DFT results

PBE gives IrRu2TiO8 (P2/m) ([100] axis strained uniaxially by +1.6%) a volume of 11 Å³ per atom.

PBE0 predicts that ScGe2SbTe5 (P3m1) has a calculated smallest direct gap of 1.328 eV.